First-principles data

WC run on AgCdCuSe₂SiTe₂ (Ama2) (remark: doubtful: it includes the strain energy of another functional's geometry) finished: E − E(C2 ordering) = 7.604 meV/atom
HSE06 run on Cu₂S₂Se₂SnZn (P1), P1 order with 50% unlike pairs (remark: doubtful: it includes the strain energy of another functional's geometry) finished: E − E(C2 ordering) = 7.978 meV/atom
PBEsol run on Cd₂HgSTe₄Zn₂ (P1), P1 order with 67% unlike pairs finished: E − E(C2 ordering) = -0.685 meV/atom
LDA run on Co₂Ge₃La₂PbSi₂ (Iba2) (remark: doubtful: it includes the strain energy of another functional's geometry) finished: E − E(C2 ordering) = -2.345 meV/atom
r2SCAN run on AlKSSe (P-1), P-1 order with 71% unlike pairs finished: E − E(C2 ordering) = -1.385 meV/atom